DFT results

crystal	case	method	change in vacuum level on adsorption (after minus before) [eV]
hydroxylated α-quartz SiO2(0001) (9.7 geminal OH/nm²)	intact adsorbed HNMe2, 0.70 nm⁻² coverage	r2SCAN on r2SCAN+rVV10 geometries	-0.93